Within PBEsol+DMFT, PtMo (Pmma) (+1.2% shear strain between [010] and [001]) is found to have a largest long-lived d-shell local moment in the paramagnetic state of 0.116 μB, a maximum short-time (τ = 0) d-shell moment of 1.757 μB and a quasiparticle mass enhancement factor m*/mb of 1.083.
Within PBEsol+DMFT, CuC4N2H4Cl2 (C2/m) (at 1.5 GPa) is found to have a largest long-lived d-shell local moment in the paramagnetic state of 0.734 μB and a maximum short-time (τ = 0) d-shell moment of 0.875 μB.
Within PBEsol+DMFT, Ti8FeRuPd2 (I4/mmm) is found to have a largest long-lived d-shell local moment in the paramagnetic state of 0.210 μB, a maximum short-time (τ = 0) d-shell moment of 1.731 μB and a quasiparticle mass enhancement factor m*/mb of 1.192.
Ni₃O₈ (R3̄) was studied in PBEsol+DMFT (remark: not the ground state), where its largest long-lived d-shell local moment in the paramagnetic state equals 1.281 μB, its maximum short-time (τ = 0) d-shell moment equals 1.621 μB and its quasiparticle mass enhancement factor m*/mb equals 5.791.
NbWO₄ (Imm2) was studied in PBEsol+DMFT, where its largest long-lived d-shell local moment in the paramagnetic state equals 0.087 μB, its maximum short-time (τ = 0) d-shell moment equals 1.462 μB and its quasiparticle mass enhancement factor m*/mb equals 1.028.
Within PBEsol+DMFT, CoInF₆ (R3̄) is found to have a largest long-lived d-shell local moment in the paramagnetic state of 3.815 μB and a maximum short-time (τ = 0) d-shell moment of 3.837 μB.
Within PBEsol+DMFT, Co₃ScC (Pm3̄m) is found to have a largest long-lived d-shell local moment in the paramagnetic state of 0.207 μB, a maximum short-time (τ = 0) d-shell moment of 1.426 μB and a quasiparticle mass enhancement factor m*/mb of 1.523.
MnInSn (I4mm) was studied in PBEsol+DMFT, where its largest long-lived d-shell local moment in the paramagnetic state equals 3.309 μB and its maximum short-time (τ = 0) d-shell moment equals 3.485 μB.
Within PBEsol+DMFT, Ga₃Co₄Mn (R3̄m) is found to have a largest long-lived d-shell local moment in the paramagnetic state of 3.418 μB and a maximum short-time (τ = 0) d-shell moment of 3.601 μB.
TiClI3 (P63mc) was studied in PBEsol+DMFT, where its largest long-lived d-shell local moment in the paramagnetic state equals 0.000 μB and its maximum short-time (τ = 0) d-shell moment equals 1.432 μB.
RhPdAg4 (Pmmm) was studied in PBEsol+DMFT, where its largest long-lived d-shell local moment in the paramagnetic state equals 0.295 μB, its maximum short-time (τ = 0) d-shell moment equals 1.191 μB and its quasiparticle mass enhancement factor m*/mb equals 1.356.
Ta₂TiZrGe₂ (I4mm) was studied in PBEsol+DMFT, where its largest long-lived d-shell local moment in the paramagnetic state equals 0.067 μB, its maximum short-time (τ = 0) d-shell moment equals 1.620 μB and its quasiparticle mass enhancement factor m*/mb equals 1.060.